Computed values

At the r2SCAN+U shifted to the HSE06 gap level, CrBO3 [R-3c] shows a static refractive index n(0) of 1.97, a high-frequency relative permittivity of 3.90, a 589 nm refractive index of 2.01, a static electronic birefringence of 0.076, a birefringence value (Δn) at λ = 589 nm of 0.080 and an Abbe number Vd of 35.

At the r²SCAN level, Al7Ni2Sc3 [R-3m] shows a per-atom electron population of the occupied Sc(3d) states of 1.8, an occupied Sc 3d band centre relative to EF of -1.53 eV, a per-atom electron population of the occupied Ni(3d) states of 9.0, an occupied Ni 3d band centre relative to EF of -2.14 eV, a per-atom electron population of the occupied Al(3p) states of 2.5 and an occupied Al 3p band centre relative to EF of -3.49 eV.

According to r2SCAN shifted to the HSE06 gap, PbSb2O6-type SrSb2O6 [P-31m] has a static refractive index n(0) of 1.79, a high-frequency relative permittivity of 3.19, a 589 nm refractive index of 1.81, a static electronic birefringence of 0.049, a birefringence value (Δn) at λ = 589 nm of 0.052 and an Abbe number Vd of 46.

According to r2SCAN+rVV10, Sr2ZnBr6 [P21/c] has a mean atomic volume of 29 Å^3/atom.

At the r2SCAN+rVV10 level, Y6SiTe5 [C2/m] shows a mean imaginary part of the interband dielectric function from 800 to 2500 nm of 15.

At the r²SCAN level, Pd2DySi [Pnma] shows an ε′(633 nm) of 2.5 and an ε″(633 nm) of 23.

According to r2SCAN+rVV10, Sn2PuI6 [C2/m] has a ⟨q_Bader⟩(Pu) of 1.44 e, a ⟨q_Bader⟩(Sn) of 0.95 e and a ⟨q_Bader⟩(I) of -0.56 e.

At the r²SCAN level, VSe [P63/mmc] shows a ⟨V_Bader⟩(V) of 11.6 Å3 and a ⟨V_Bader⟩(Se) of 25.2 Å3.

According to r²SCAN, Sr2Ir3O8 [C2/m] has a stiffness coefficient c44 of 43.9 GPa, a stiffness coefficient c55 of 51.0 GPa, a stiffness coefficient c66 of 17.5 GPa, a stiffness coefficient c15 of -7.8 GPa, a stiffness coefficient c25 of -6.1 GPa and a stiffness coefficient c35 of -13.8 GPa.

According to r2SCAN shifted to the HSE06 gap, ZnLiKS2 [I-4m2] has a static refractive index n(0) of 2.06, a high-frequency relative permittivity of 4.23, a 589 nm refractive index of 2.13, a static electronic birefringence of 0.043, a birefringence value (Δn) at λ = 589 nm of 0.050 and an Abbe number Vd of 20.

According to r²SCAN, RhPt2S4 [Imma] has an optical absorption per unit volume of a small spherical particle in water between 400 and 700 nm of 16 μm²/μm³ and an optical absorption per unit volume of a small spherical particle in water between 700 and 1350 nm of 3.4 μm²/μm³.

According to r²SCAN, NiZnSb2 [P-3m1] has a hyperbolic bandwidth of 0.00 eV and a mean imaginary part of the interband dielectric function from 800 to 2500 nm of 53.

According to r2SCAN+U, Na2FeAsO7C [P21/m] has a net spin moment of 0.0 μB per atom.

According to r²SCAN, Ga3AgMg6 [P21/m] has a density of states at the Fermi energy of 0.33 per eV per atom.

At the r²SCAN level, Au2Cu5Pt2 [C2/m] shows a stiffness coefficient c46 of -1.0 GPa.

According to r2SCAN+rVV10, Pt3ZnO8 [R-3m] has a stiffness coefficient c11 of 304 GPa, a stiffness coefficient c12 of 110 GPa, a stiffness coefficient c13 of 39.2 GPa, a stiffness coefficient c33 of 59.1 GPa, a stiffness coefficient c44 of 16.1 GPa and a stiffness coefficient c14 of 4.9 GPa.

At the r²SCAN level, AgMg3Sc2 [Pmm2] shows a net spin moment of 0.1 μB per atom.

According to r²SCAN, SnPt2Ca2 [C2/c] has a lightness (L*) of 76, a redness (a*) of 0.00, a b* of 3 and a CIELAB chroma C* of 3.

According to r²SCAN, Ni4TiSi2 [P42/mnm] has a Ni quadrupolar coupling constant CQ (absolute value) of 6.95 MHz, a highest Ni NQR frequency of 3.56 MHz, a Si-site Vzz of 1.97 ×10²¹ V/m² and an electric field gradient asymmetry η at the silicon nucleus of 0.72.

At the r²SCAN level, Au2AgPd6 [C2/m] shows a modulus of rigidity of 45.2 GPa, a modulus of elasticity in tension of 124 GPa, a Poisson's coefficient ν of 0.38, a density ρ of 13.4 g/cm3, a hydrostatic bulk modulus of 167 GPa and a universal elastic anisotropy index of 1.7.

According to r²SCAN, GdSc3(BO3)4 [P-1] has a conduction-band effective mass of 2.20 m0.

According to r²SCAN, ZnAuF6 [P21/c] has an electron density-of-states effective mass of 4.4 m0, a CB effective density of states at room temperature of 2.3e+20 cm⁻³, a ΔE to next CB (same spin) of 0.13 eV, an effective mass of holes of 5.8 m0, a hole density-of-states effective mass of 7.5 m0 and a Nv at room temperature of 5.2e+20 cm⁻³.

At the r²SCAN level, AgGaO2 [Pna21] shows an electron density-of-states effective mass of 0.25 m0, a CB effective density of states at room temperature of 3.1e+18 cm⁻³, an energy difference between the first and second conduction bands of 3.77 eV, an effective mass of holes of 6.4 m0, a hole density-of-states effective mass of 20 m0 and a Nv at room temperature of 2.2e+21 cm⁻³.

At the r²SCAN level, Pt2ZrY2 [P4/mbm] shows a resistivity × MFP, worst axis of 22.7 ×10⁻¹⁶ Ω m².

At the r²SCAN level, Sc4Pd7Si2 [Pbam] shows a heat of formation of -0.9 eV atom⁻¹.

According to r²SCAN, ReV4 [R-3m] has a mean atomic volume of 13 Å^3/atom.

According to r²SCAN, CuHfSi [I4/mmm] has a free-carrier plasma energy without interband screening of 4.46 eV, a minimum Drude plasma frequency over polarization directions of 4.21 eV, a position of the lowest plasmon resonance of 18.19 eV, a solar absorptance of an opaque sample of 49 %, a daylight transmittance of a 10 nm film of 25 % and a hyperbolic bandwidth of 0.00 eV.

According to r²SCAN, AuBiO2 [P21/m] has a stiffness coefficient c46 of -12.6 GPa.

At the HSE level, VAgCeO5 [C2/c] shows a computed smallest direct gap of 3.31 eV, a computed band gap with SOC of 3.09 eV and a computed smallest same-k valence-to-conduction gap with SOC of 3.17 eV.

According to r²SCAN, In3Ir2Ba2 [C2/m] has an ε′(633 nm) of -0.07 and an ε″(633 nm) of 13.

At the r²SCAN level, ZnPtHf [P-62m] shows a computed band gap with SOC of 0.00 eV.

According to r²SCAN, RuInCu2O6 [P-1] has a saturation magnetization of 0.10 T.